DFT results

Q: What does derived from first-order quasi-harmonic phonons in HSE06 (with r²SCAN's k-mesh correction) give for Ge3O17Si2SrY4 (space group P2_1/m)?
A: The mean linear CTE (300–1000 K) mismatch with 5 × 10⁻⁶/K (HSE06) is 0.6 ×10⁻⁶ K⁻¹.

Task: estimate the HSE result for GaSiO3 (space group P-31m).
Answer: calculated minimum vertical gap between the valence and conduction bands 5.44 eV

Q: What does phonons at Γ and the response to a field (r²SCAN) give for Bi8Co5CuIr4Sn2Zr10 (space group P-4) (temperature: 900, bands: hse06, carriers: electrons, doping: 19)?
A: The AMSET input static dielectric constant ε0 is 27.1 and the effective phonon energy for polar optical scattering is 28 meV.

Task: estimate the r²SCAN result for La2OSi (space group P4/nmm).
Answer: mass per unit volume 5.45 g/cm³, energy above the lowest-energy combination of other phases 76 meV atom⁻¹, cohesive energy 5.75 eV/atom and density of states at the Fermi level 0.26 per eV per atom

Q: What does r²SCAN give for B4Mg3O (space group P-3m1)?
A: The mass per unit volume is 2.90 g/cm³, the energy above the lowest-energy combination of other phases is 13 meV atom⁻¹, the cohesive energy is 4.96 eV/atom and the density of states at the Fermi level is 0.14 per eV per atom.

Task: estimate the HSE06 with spin-orbit coupling result for beta-HgS (space group F-43m).
Answer: signed inversion gap at the HSE06 level (positive if normal, negative if inverted) 0.32 eV

Q: What does HSE06 with spin-orbit coupling where it matters, averaged at 300 K, over all directions give for SbSe2Tl (space group C2/c) (carriers: both)?
A: The average effective mass of holes with the HSE06 hybrid functional is 0.42 m_e.

Task: estimate the r²SCAN result for MgMo6O12 (space group R-3).
Answer: shear modulus G 77 GPa and modulus of elasticity in tension 190 GPa

Task: estimate the rev-vdW-DF2 result for HfS6Ti (space group P-1).
Answer: E_form -1.18 eV/atom

Q: What does r²SCAN give for MoTc2Ti (space group Fm-3m)?
A: The atomic volume is 14.8 Å3/atom.

Q: What does HSE give for calcite-type gallium orthoborate (temperature: 300)?
A: The highest principal lattice thermal conductivity at 300 K from the Peierls–Boltzmann equation with the HSE06 hybrid functional is 15.85 W/(m K), the directionally averaged lattice thermal conductivity κL of the isotopically pure crystal at 300 K from the HSE06 phonon BTE is 15.93 W/(m K), the proportion of heat-carrying phonon scattering due to 4-phonon interactions at 300 K (Peierls-Boltzmann equation, HSE06 hybrid functional) is 3.1 %, the phonon mean free path at which the normalized cumulative κL reaches 0.5 (BTE with HSE06, T = 300 K) is 34.4 nm, the lattice thermal conductivity along the a axis at 300 K from the Boltzmann transport equation with HSE06 is 15.52 W/(m K) and the HSE06 phonon thermal conductivity in the b direction at 300 K from Boltzmann transport theory is 15.52 W/(m K).

Q: What does r²SCAN give for the (211) facet of AgZn3 (space group P-4m2)?
A: The surface energy σ is 0.95 J/m2.

Task: estimate the r²SCAN+rVV10 result for AsB8P (space group R3m).
Answer: E_form -0.24 eV/atom

Q: What does GGA-PBEsol give for Pd2PoTe (space group P-6m2)?
A: The calculated band gap is 0.00 eV.

Task: estimate the HSE result for HfO8Ti3 (space group P2).
Answer: clamped-ion dielectric permittivity ε(∞) 5.36, lowest optical phonon frequency ω_opt(Γ) 111 cm-1 and highest Γ-point phonon frequency including LO–TO splitting 853 cm-1

Task: estimate the HSE result for AlC4NSi4 (space group Pmn2_1).
Answer: electron complexity factor (HSE06) 2.4, minimum eigenvalue of the electron effective mass tensor at the HSE06 level 0.27 m_e, largest principal electron effective mass (HSE06) 0.48 m_e, minimum vertical separation between the two lowest conduction bands near the CBM (HSE06) 0.00 eV, assured HSE06 conduction-band complexity factor 1.3 and assured DOS mass md* for electrons from HSE06 0.36 m_e

Task: estimate the r²SCAN result for SrLaAlGeO6 (space group F-43m).
Answer: atomic volume 10.9 Å3/atom

Q: What does r²SCAN give for the (100) facet of CsPbRbZn (space group Pnma)?
A: The ionization energy is 1.61 eV.

Task: estimate the r²SCAN0 result for Rb3ReO5 (space group P21).
Answer: calculated minimum vertical gap between the valence and conduction bands 5.39 eV, mass per unit volume 4.46 g/cm³ and energy above the lowest-energy combination of other phases 36 meV atom⁻¹

Q: What does HSE give for PScSe4 (space group C2/m)?
A: The E_form is -0.86 eV/atom.

Q: What does r²SCAN give for BaSr7Si4O16 (space group P1)?
A: The B0 is 89 GPa.

Task: estimate the r²SCAN result for the (100) surface of MnCoAs (space group F-43m).
Answer: surface energy σ 1.60 J/m2

Q: What does isotropic Eliashberg theory in r²SCAN give for Cu7H6Ru (space group Fm-3m) (spin-orbit: if heavy)?
A: The superconducting transition temperature from isotropic Eliashberg theory is 6.4 K.

Task: estimate the r²SCAN result for CaGaN (space group P4/nmm).
Answer: shear modulus G 57 GPa and modulus of elasticity in tension 139 GPa